Q: What does LDA give for rock-salt SrO with 4 Ba for Sr in 16 formula units (one quasi-random cell, stress-free, space group P1, pseudocubic axes a ≤ b ≤ c) (remark: not checked against measurements; includes local shifts around the defects)?
A: The mean polar displacement of Sr along a is 0.000 Å, the mean polar displacement of Sr along b is 0.001 Å, the mean polar displacement of Sr along c is 0.000 Å and the ionic polarization from formal charges is 0.2 μC/cm².